Calculated properties

Formula & Space group & Case & Theory & Remark & Result \\
\hline
CoIn$_2$Yb & Cmcm, #63 & - & HSE06 & doubtful: it includes the strain energy of another functional's geometry & energy of formation -0.02 eV/atom \\
AgAlO2 & P63/mmc & -1.2% biaxial strain in the (11-20) plane & TPSS & - & onset of strong absorption (10 per μm) 2.964 eV; reflectance at 589 nm 20.57 %; refractive index at 589 nm 2.660; extinction coefficient at 589 nm 0.000; refractive index at 193 nm 0.907; extinction coefficient at 193 nm 0.916 \\
TaU$_2$ & P6/mmm, #191 & - & MS1 & - & volume 18.3 Å³/atom \\
Cl$_2$SSnZn & Cmcm, #63 & -0.8% uniaxial strain along [001] & rev-vdW-DF2 & - & volume 22.4 Å³/atom \\
GaN$_2$Ti$_3$ & P6$_3$/mmc, #194 & - & MACE-MPA-0 (machine-learned potential) & - & energy of formation -1.40 eV/atom \\
AgPd$_2$Sn & P4/mmm, #123 & - & PET-OMat-S (machine-learned potential) & - & elastic constant C44 52.55 GPa; Poisson's ratio (Hill average) 0.378; longitudinal speed of sound in a polycrystal 3.949 km/s; transverse speed of sound in a polycrystal 1.747 km/s; elastic Debye temperature 227.2 K \\
GaInLaPd$_2$Sc & P2$_1$/m, #11 & - & r2SCAN & - & volume 21.3 Å³/atom \\
GeI$_3$ & R$\bar{3}$, #148 & - & r²SCAN+D3(BJ) & - & volume 42.8 Å³/atom \\
VPd3 & Pm-3m & +0.5% biaxial strain in the (001) plane & PBEsol & doubtful & mean Fermi velocity 2.106 10⁵ m/s \\
Fe$_7$Ni$_3$ & C2/m, #12 & - & SevenNet-l3i5 (machine-learned potential) & - & energy of formation -0.04 eV/atom \\
CaF$_6$S & C2/m, #12 & - & HSE06+BSE & - & median energy of the optical transitions 8.487 eV \\
ordered Sn$_{0.25}$Ge$_{0.75}$O$_2$ & C2/m, #12 & +2% uniaxial strain along [100], other dimensions held & GW (G0W0@PBE) & - & theoretical smallest direct gap 2.897 eV \\
Ga$_3$InPSb$_3$ & Amm2, #38 & -1.5% biaxial strain in the (100) plane & PBE0 & - & onset of strong absorption (10 per μm) 2.579 eV; reflectance at 589 nm 33.04 %; refractive index at 589 nm 3.693; refractive index at 193 nm 1.662; extinction coefficient at 193 nm 2.925 \\
Ti2MnFeCu2Al2 & P-4m2 & - & MACE-MPA-0 (machine-learned potential) & - & bulk modulus 124 GPa \\
rock-salt NZr & Fm$\bar{3}$m, #225 & - & MS2 & - & density of states within about 0.2 eV of the Fermi level 0.325 states/eV per atom; mean Fermi velocity 10.40 10⁵ m/s \\
PbSi5Se8 & C2/m & - & r²SCAN+rVV10 & - & mean distance from the Si site to its 6 nearest neighbours 2.632 Å \\
Ag$_3$IrSr$_4$ & R$\bar{3}$m, #166 & - & HSE06 & without LO-TO splitting & top optical phonon 134 cm-1 \\
AgTi & I4$_1$/amd, #141 & - & r2SCAN & - & bulk modulus 112 GPa \\
Co$_3$Mn$_4$Pd & P4/mmm, #123 & - & LDA & doubtful: it relaxed to a cell whose proportions differ from the given one's by over 8% & lowest optical phonon at the zone centre (negative if imaginary) 84.92 cm⁻¹ \\
Al$_2$B$_3$In$_2$N$_7$ & Imm2, #44 & - & r2SCAN & - & lattice constant a 2.913 Å; lattice constant b 2.922 Å; lattice constant c 31.23 Å; density 5.173 g/cm³; mean distance to the nearest neighbour 1.783 Å \\
Nb$_2$S$_7$SeSn$_2$ & P3m1, #156 & - & rVV10 & - & density of states within about 0.4 eV of the Fermi level 0.513 states/eV per atom \\
Li$_2$Rh$_3$ & R$\bar{3}$m, #166 & - & PBEsol & - & energy of formation -0.01 eV/atom \\
InYAl2N4 & P3m1 & -1.5% biaxial strain in the (0001) plane & GW (G0W0@PBEsol) & - & theoretical smallest direct gap 2.233 eV \\
Co$_4$MoNb$_5$ & P4/mmm, #123 & on the lattice of Nb5MoRu4 & PBEsol & doubtful: the cell isn't fully relaxed & net moment 0.32 μB/atom \\
AgNi$_2$Sc$_3$ & P4/mmm, #123 & - & PET-OMAD-S (machine-learned potential) & - & volume 16.5 Å³/atom \\
BiGe$_2$ScSe$_5$ & R3m, #160 & - & rev-vdW-DF2 & - & volume 25.4 Å³/atom \\
RbAlP & C2/m & +0.8% uniaxial strain along [010] & TASK & - & hole mass (harmonic mean over directions) 0.550 m_e \\
stannite Ag$_2$Se$_4$SiZn & - & -0.5% biaxial strain in the (001) plane & PBEsol & - & energy relative to the unstrained cell 0.255 meV/atom; mean in-plane stress, positive in tension -0.283 GPa \\
Lu2GaSi2 & Immm & - & HSE06 & - & density of states within about 0.2 eV of the Fermi level 0.356 states/eV per atom \\
GaMg$_3$Y$_4$ & P4/mmm, #123 & - & PBEsol & - & volume 25.3 Å³/atom \\
AuBr$_6$Se$_2$ & P$\bar{1}$, #2 & at 1 GPa & r²SCAN+D3(BJ) & - & density of states within about 0.2 eV of the Fermi level 0.315 states/eV per atom \\
Ca3SiN3 & R-3 & - & MACE-MPA-0+D3(BJ) (machine-learned potential) & - & energy of formation -1.27 eV/atom \\